First-principles data

DFT (PBEsol) gives a free-standing wire, 0.61 nm across and running along [110], of cobalt metal (Co) in Fm3̄m, cubic (7-atom repeat unit) a fraction of bulk bonds broken in the ideal cut (bond cutoff 2.94 Å) of 36 % and an undercoordinated atom fraction (as cut, before relaxation) of 86 %.